First-principles data

HSE06 ΔSCF on r²SCAN+rVV10 geometries run on bare α-Al2O3(0001), surface Al atom (bonded to 3 O, and to N of the adsorbate; 0.5 Å above the adsorbate-free surface's top heavy atom) beside the adsorbed product of the step SiMe3(NMe2) → SiMe3* + NMe2*, coverage 0.73 per nm² (remark: its lab check passed, but had no case like this; its calibration, in a metal, may not carry over; the product may have lower forms) finished: Al 2p3/2 binding energy (referenced to the vacuum level of the adsorbate-free surface, calibrated to one measured line) = 77.02 eV